{"formula": "trigonal Hf3WAl2C2", "sg": "P3m1", "case": "Si on the C site (next to 3 Hf and 3 W), 12.5% Si", "xc": "DFT-PBE", "electronic density of states near the Fermi level (within about 0.4 eV) [states/eV per atom]": 0.326}
{"formula": "hexagonal TaSTe", "sg": "P-6m2", "xc": "DFT (r2SCAN)", "remark": "doubtful", "electronic density of states near the Fermi level (within about 0.4 eV) [states/eV per atom]": 0.792}
{"formula": "monoclinic MoTe2", "xc": "DFT-PBE", "electronic density of states near the Fermi level (within about 0.4 eV) [states/eV per atom]": 0.366}
{"formula": "rhombohedral ordered NiGe0.25Si0.75", "sg": "R3", "xc": "DFT (r2SCAN)", "electronic density of states near the Fermi level (within about 0.4 eV) [states/eV per atom]": 0.349}
{"formula": "Hf6AlSiC4", "sg": "P-6m2", "case": "neutral Hf vacancy (site 1 of 3), 36-atom cell", "xc": "DFT-PBE", "electronic density of states near the Fermi level (within about 0.4 eV) [states/eV per atom]": 0.276}
{"formula": "trigonal TiNi3As4", "sg": "P-3m1", "case": "Hf on the Ti site, 1 in 4", "xc": "DFT-PBEsol", "electronic density of states near the Fermi level (within about 0.4 eV) [states/eV per atom]": 0.493}
{"formula": "trigonal Hf2ZrSe4Te2", "sg": "P3m1", "xc": "rev-vdW-DF2", "electronic density of states near the Fermi level (within about 0.4 eV) [states/eV per atom]": 0.212}
{"formula": "anyuiite (AuPb2)", "xc": "RPBE", "electronic density of states near the Fermi level (within about 0.4 eV) [states/eV per atom]": 0.402}
{"formula": "tetragonal RhCoAl2", "sg": "P4/mmm", "xc": "SCAN", "electronic density of states near the Fermi level (within about 0.4 eV) [states/eV per atom]": 0.252, "spin polarization ratio near the Fermi energy [%]": 37.42, "maximum site-projected spin moment [μ_B]": 0.578}
{"formula": "rhombohedral Bi2RuScO6", "sg": "R3", "xc": "DFT-PBEsol", "remark": "doubtful", "electronic density of states near the Fermi level (within about 0.4 eV) [states/eV per atom]": 0.362, "spin polarization ratio near the Fermi energy [%]": -66.92}
{"formula": "monoclinic SbAs2P", "sg": "Pm", "xc": "DFT-PBE", "electronic density of states near the Fermi level (within about 0.4 eV) [states/eV per atom]": 0.207}
{"formula": "bcc In", "case": "Zn on a lattice site, 1 in 32", "xc": "DFT-PBE", "remark": "doubtful", "electronic density of states near the Fermi level (within about 0.4 eV) [states/eV per atom]": 0.524}